hydroxylated monoclinic ZrO₂(1̄11) surface bearing 4.5 bridging OH per nm², reaction O-H* + Zr(OtBu)4 → O-Zr(OtBu)3* + tBuOH (first ligand exchange), simulation cell of area 1.33 nm² / RPBE//r²SCAN+rVV10 (remark: not checked against measurements; includes a rearrangement of the surface) / energy change on reactant adsorption (adsorbed minus separated) 1.79 eV
SiH2(NHtBu)2 adsorbed on fluorinated bixbyite Y2O3(111), with 3.1 bridging F per nm², molecularly adsorbed at 0.52 per nm² / r²SCAN+rVV10 / length of the shortest adsorbate-to-surface N-Y bond 2.54 Å / length of the shortest adsorbate-to-surface H-Y bond 2.34 Å / length of the shortest adsorbate-to-surface Si-O bond 1.72 Å / largest-magnitude change in Si-N bond length on adsorption (signed) 0.109 Å / largest-magnitude change in Si-H bond length on adsorption (signed) 0.098 Å / largest-magnitude change in C-N bond length on adsorption (signed) 0.023 Å
4H-silicon carbide [#186], complex of a H interstitial defect and an O-on-C substitution, C k-site, spin moment 1 μB at q = 0, 0 μB at q = -1, not the ground-state structure at q = 0 but a metastable one / HISS (remark: one vibration describes it poorly; from an extrapolated curve; such values missed their lab check) / Huang–Rhys factor for lattice relaxation after the charge-state change 0 → -1, evaluated in charge state -1 23
interstitial F atom beneath the Mo(111) surface, F coverage 9.7 atoms/nm² (5 per cell), most weakly bound atom at its most stable site 2.15–4.3 Å below the surface, the rest staying adsorbed / rev-vdW-DF2 (remark: metastable, as a structure with another adatom moved lies lower) / ν_min(F) (lowest of 3 modes, fixed host) 343 1/cm / ν_mid(F) (middle of 3 modes, fixed host) 497 1/cm / frequency ν of the stiffest of the three localized F modes with the host held fixed 547 1/cm
near-interface O vacancy complexed with 2 H atoms at a-Al₂O₃/β-Ga₂O₃(2̄01), d_int = 0.7 Å (in a-Al₂O₃, from interface #2) / hybrid DFT (HSE06) (remark: one site in one model; a lower structure may be missing; the passivant doesn't stay bonded at the defect; its depth differs with its charge; not checked against measurements) / binding energy (positive if bound) relative to 2 free H atoms (Fermi level at the VBM of β-Ga2O3) 10.72 eV / binding energy (positive if bound) relative to 2 free H atoms (Fermi level at mid-gap of β-Ga2O3) 6.53 eV
A-type lanthanum oxide, complex of a H interstitial defect and a Ge-on-La substitution, charge +1, spin 1/2, about Cs symmetry, nucleus: O with 1 Ge at 1.88 Å and 3 La at 2.52 to 2.60 Å, 1.88 Å from the atom with the most spin / r²SCAN on HSE06 geometries (remark: this charge is never the stable one; in a test radical the isotropic part was over 25% off the all-electron value) / isotropic ¹⁷O hyperfine constant A_iso -90.8 MHz / axial component of the ¹⁷O hyperfine tensor, (A∥ − A_iso)/2 -17.9 MHz
hydroxylated rutile SnO2(110), with 4.7 terminal OH and 4.7 bridging OH per nm², ordered monolayer of the silanetriol C10H7F17O3Si (O-H* + R-Si(OH)3 → O-Si(OH)2R* + H2O, R = 1H,1H,2H,2H-perfluorodecyl), 2.33 molecules per nm², 1 per cell / r²SCAN+rVV10 on rev-vdW-DF2 geometries (remark: this kind of calculation missed its lab check; sensitive to the slab's thickness; such changes were mostly too negative; the silanes aren't cross-linked) / Φ_coated − Φ_uncoated (step in E_vac at zero band bending) 1.41 eV
amorphous GaZnO_x (Ga/Zn = 1/2), Zn atom (bonded to 4 O at 1.93 to 2.13 Å), undefected host, quenched structure no. 4 / LAK on r²SCAN geometries (remark: such values missed their lab check; a learned potential made the glass) / C_Q (e²qQ/h) of ⁶⁷Zn 17.1 MHz
abstraction Al(CH₃)₃(g) + Br(g) → Al(CH₂)(CH₃)₂(g) + HBr(g) / collision-limit rate theory on PW6B95-D3(BJ)//ωB97X-D3(BJ) (remark: no saddle was found, and the real rate may be far lower; the pair may be trapped as a complex) / common logarithm of an upper bound on the second-order rate coefficient in cm³ molecule⁻¹ s⁻¹ at 100 °C in the infinite-pressure limit -14.4 / common logarithm of an upper bound on the second-order rate coefficient in cm³ molecule⁻¹ s⁻¹ at 200 °C in the infinite-pressure limit -12.8 / common logarithm of an upper bound on the second-order rate coefficient in cm³ molecule⁻¹ s⁻¹ at 300 °C in the infinite-pressure limit -11.8 / common logarithm of an upper bound on the second-order rate coefficient in cm³ molecule⁻¹ s⁻¹ at 400 °C in the infinite-pressure limit -11.1
gaseous Si(OH)3(OMe), name: trihydroxy(methoxy)silane / G0W0@ωB97X-D3(BJ)//ωB97X-D3(BJ) / ionisation energy of occupied level 7, counted from the highest, degenerate levels grouped 15.8 eV / ionisation energy of occupied level 8, counted from the highest, degenerate levels grouped 16.8 eV / ionisation energy of occupied level 9, counted from the highest, degenerate levels grouped 18.1 eV / ionisation energy of occupied level 10, counted from the highest, degenerate levels grouped 19.6 eV
glassy Ta₂O₅, reaction Ta-O + HBr → Ta-Br + H-O of one molecule with one Ta-O bond, attack on the Ta of an TaO5 unit at one 2.01 Å bond chosen for a low saddle point, leaving O shared by 3 Ta at 100° and 141° to that bond / r²SCAN+rVV10 (remark: a learned potential made the glass) / ΔZPE of the pre-reaction complex (vs. free molecule + bare glass) 0.07 eV
amorphous InGaZnO_x (In/Ga/Zn molar ratio 2/3/1), Zn atom (bonded to 4 O; 2.63 Å from the defect) at interstitial H (charge +1; as a hydroxyl; nearest metals Ga at 2.6 Å, Zn at 2.6 Å, In at 2.7 Å, In at 2.7 Å and In at 2.7 Å) / DFT (r2SCAN) (remark: not checked against measurements; a learned potential made the glass; the structure isn't a minimum in HSE06; includes a lasting rearrangement of the glass; without the cell's charged background, about 0.2 eV higher per unit of positive charge; with the core hole its sign may differ) / initial-state Zn 1s core-level shift (CLS) from the mean Zn binding energy in the defect-free film 0.27 eV / initial-state Zn 1s core-level shift (CLS) from the same atom's binding energy in the pristine structure 0.35 eV
non-crystalline Ga₂O₃, O atom (of a hydroxyl; neighbours Ga at 1.88 Å (which has 4 O), Ga at 1.94 Å (5 O); H at 0.976 Å; 0.98 Å from the defect) at interstitial H (charge +1; as a hydroxyl; nearest metals Ga at 2.4 Å, Ga at 2.5 Å, Ga at 3.0 Å, Ga at 3.1 Å and Ga at 3.2 Å) / LAK on r²SCAN geometries (remark: such values missed their lab check; a learned potential made the glass) / ¹⁷O C_Q 7.88 MHz / electric field gradient asymmetry parameter 0.87
wurtzite AlN [P63mc], O on N's site next to Sc on Al's site, charge 0, spin 1/2, about C1 symmetry, nucleus: N with 4 Al at 1.87 to 1.90 Å, 3.57 Å from the atom with the most spin / PBEsol on HSE06 geometries (remark: the sign means little, as η is near 1) / ¹⁴N NQCC -0.16 MHz
Al(C2H5)2F adsorbed on Al/Ru-terminated RuAl(110) / detailed balance with unit sticking on optB88-vdW//rev-vdW-DF2 (remark: the same calculation in rev-vdW-DF2 missed its lab check on binding energies) / common logarithm of the desorption rate coefficient k_des in s⁻¹ at 200 °C -2.0 / common logarithm of the desorption rate coefficient k_des in s⁻¹ at 300 °C 1.6 / common logarithm of the desorption rate coefficient k_des in s⁻¹ at 400 °C 4.2
polar orthorhombic (Pca21) ZrO₂ with La on 6.25% of the cation sites and Nb on 6.25% of the cation sites, (001) film with εxx = εyy = -2% in the film plane, one Zr₂₈La₂Nb₂O₆₄ SQS supercell, all polar units switched together via the tetragonal phase / HSE06 on r²SCAN+rVV10 geometries / calculated band gap Eg (at the transition state) 4.80 eV
α-cristobalite SiO2(101) with 4.9 Si-H per nm², O atom (in HO2; bonded to H and O) of reacted O2 (turned into HO2 (with H from the slab, on Si)), coverage 0.61 per nm² / PBEsol ΔSCF on r²SCAN+rVV10 geometries (remark: not checked against measurements; other products may be lower; less sure, as electrons probably drifted into a level that the hole pulls down) / O 1s XPS peak shift in binding energy, referenced to O with 2 bonded H neighbours in H₂O vapour -0.19 eV
an O vacancy with added N near the interface of amorphous Al2O3 on bixbyite In2O3(001), 1.2 Å into the amorphous Al2O3 from interface 1 / hybrid DFT (HSE06) (remark: one site in one model; a lower structure may be missing; includes a wider rearrangement of the stack; not checked against measurements) / reaction energy of defect passivation against N₂ molecules, with EF half the band gap below the conduction band edge of bixbyite-structured In₂O₃ (negative for an exothermic reaction) 2.32 eV / passivation reaction energy (negative if exothermic) from NH3, releasing 3/2 H2 (Fermi level at mid-gap of bixbyite In2O3) 3.43 eV
β-Si₃N₄(0001) carrying 6.0 nm⁻² F and 6.0 nm⁻² NH, one impact of a neutral 25 eV Ar atom, θi = 0°, b = 0.15 Å from H at +0.7 Å and 0.52 Å from N at −0.2 Å relative to the top, T_slab = 0 K, at max force on the projectile / r²SCAN molecular dynamics (remark: one trajectory, not a mean) / net force on the projectile 17.9 eV/Å / distance r from the incident particle to the nearest H atom 1.57 Å / kinetic energy (KE) of the impinging particle 8.09 eV
near-interface Si dangling bond with three Si back-bonds at Al₂O₃/Si(001), 0.5 Å into the Si from interface 2, the lower (001) face of Si against Al2O3, total charge 0, reaction: among the atoms of Si-Cl + H2O, a step that breaks Si-Cl, Al-O and O-H and forms Si-O, Al-Cl and O-H / DFT (r2SCAN) (remark: one path at one site in one model; the products have a lower arrangement; not checked against measurements) / reaction energy ΔEr (EFS − EIS) -0.54 eV
clean anatase TiO₂(101) surface, F atom (bonded to H, and to Ti of the surface; donating an H bond to O) of intact adsorbed HF, coverage = 0.86/nm2 / r²SCAN on r²SCAN+rVV10 geometries / ground-state QTAIM charge of F -0.80 e / net Bader charge of the core-ionized fluorine atom, core-hole charge included -0.03 e / Bader electrons gained by the adsorbate upon core-hole creation (overestimates the charge transfer) 0.17
loss of one N(CH₃)₂ ligand from Al(N(CH₃)₂)2Cl* to form Al(N(CH₃)₂)Cl* and N(CH₃)₂* on aluminum-terminated NiAl(100) / harmonic transition-state theory on optB88-vdW//rev-vdW-DF2 (remark: the same calculation in rev-vdW-DF2 missed its lab check on barriers) / log10 of the rate constant of the forward reaction in s⁻¹ at 200 °C 5.3 / log10 of the rate constant of the forward reaction in s⁻¹ at 300 °C 6.8 / log10 of the rate constant of the forward reaction in s⁻¹ at 400 °C 7.8 / lg(k_rev/s⁻¹) at 300 °C, site-normalised, unit coverages 6.7 / log10 of the reactive sticking probability at 300 °C 0.0
amorphous GaZnO_x (Ga/Zn = 1/5), O atom (neighbours Ga at 1.83 Å (which has 4 O), Zn at 1.93 Å (4 O), Zn at 1.94 Å (4 O)), melt-quench model no. 2, without defects, 1 eV smearing, energy calibration from the experimental ZnO peak position / r²SCAN with a full core hole (remark: such values missed their lab check; a learned potential made the glass) / X-ray absorption onset E_onset at the O K edge (0.25 Mb criterion) 532.07 eV / center of gravity of the O K-edge absorption from 528 to 548 eV 538.82 eV / O K-edge XAS peak position (1st of 3 peaks) 534.5 eV / E_peak (O K-edge XAS, 2nd of 3 peaks) 542.6 eV / oxygen K-edge NEXAFS peak position (3rd peak out of 3) 545.6 eV
silicon (Si), complex of a substitutional S impurity and a substitutional In impurity, total spin moment of 0 μB in the +1 charge state and 1 μB in the 0 charge state / hybrid DFT (HSE06) (remark: such values missed their lab check) / photoluminescence linewidth at 0 K for recombination of a conduction-band electron with the defect in charge state +1 0.06 eV / emission linewidth at 0 K for hole capture by the 0 charge state 0.07 eV
reaction AlCpI* → Al(Cp)* + I* on Al-terminated Ni2Al3(10-11) / r²SCAN+rVV10//rev-vdW-DF2 (remark: this method puts whole depositions too far uphill) / surface reaction energy ΔE, each adsorbate in its own cell -0.24 eV
hexagonal Sc₂Al [#194], randomly distributed substitutional Sc on Al sites, 18% of Al sites, equivalent to 5.9 per 100 total lattice sites / DFT (PBEsol) / N(EF) 1.2 states/(eV atom)
zinc blende Al0.75Sc0.25N with Mg on 4.17% of the cation sites and Si on 4.17% of the cation sites, stress-free, one quasi-random Al32Sc12Si2Mg2N48 cell / DFT (PBEsol) (remark: not checked against measurements) / energy relative to the wurtzite phase 103.4 meV per formula unit
the reaction Ru(acac)2(CO)2* + H* → Ru(acac)(CO)2* + Hacac* on Ru(10-15) precovered with 8.9 H per nm², 1.69 nm² cell, Hacac: acetylacetone (enol), acac: acetylacetonate / rev-vdW-DF2 (remark: DFT didn't follow the whole path) / r(Ru···O) of the scissile bond in the transition structure 2.12 Å / length of the forming O-H bond in the transition state 2.35 Å / magnitude of the TS imaginary frequency with the slab atoms held fixed 165 1/cm / net QTAIM charge on the adsorbate in the transition state -1.22 e / ZPE correction to Ea,fwd -0.11 eV
reaction AlH(CH3)2* → Al(CH3)2* + H* on Al-terminated θ-CuAl2(001) precovered with 2.2 dmap per nm², 1.83 nm² cell, dmap: 1-dimethylamino-2-propoxide / harmonic transition-state theory on RPBE//rev-vdW-DF2 (remark: the layer rearranges into a higher form than its reference, and a lower one may exist; the surface itself rearranges) / log10 of the rate constant of the forward reaction in s⁻¹ at 200 °C 6.8 / log10 of the rate constant of the forward reaction in s⁻¹ at 300 °C 8.0 / log10 of the rate constant of the forward reaction in s⁻¹ at 400 °C 8.8
amorphous GaZnO_x (Ga/Zn = 2/1), O atom (neighbours Ga at 1.84 Å (which has 4 O), Ga at 1.85 Å (4 O), Ga at 2.10 Å (4 O); 2.41 Å from the defect) at interstitial H (charge -1; as H on metal; nearest metals Ga at 1.6 Å, Zn at 1.8 Å, Ga at 2.9 Å, Ga at 3.2 Å and Zn at 3.2 Å) / DFT (r2SCAN) (remark: such values missed their lab check; a learned potential made the glass; usually not the lowest form at this charge) / ¹⁷O C_Q 6.29 MHz / electric field gradient asymmetry parameter 0.65
sapphire (alumina), complex of an Y-on-Al substitution and an Y-on-Al substitution, charge-state-specific ground-state geometry / hybrid DFT (HSE06) (remark: the supercell may bias an open shell's anisotropy; not checked against measurements) / change in formation energy per unit tensile biaxial strain in the (001) plane for charge state -1 with the Fermi level at the valence band maximum -957 meV/% / strain derivative of the defect formation energy for uniaxial stress along [100] (tensile strain positive), charge state -1, EF at the VBM, minimum over defect orientations -392 meV/% / upper limit over orientations of the formation energy vs. tensile strain slope, uniaxial stress along [100], charge -1, Fermi energy at the valence band edge -278 meV/%
tetragonal strontium titanate [#140], Ru-on-Ti substitution, charge state +1, total spin 3/2, approximate point group C1 / hybrid DFT (HSE06) (remark: some of the distortion may be the host's own) / total oxygen spin population 0.95 electrons / total ruthenium spin population 2.02 electrons / total strontium spin population 0.01 electrons / total titanium spin population 0.01 electrons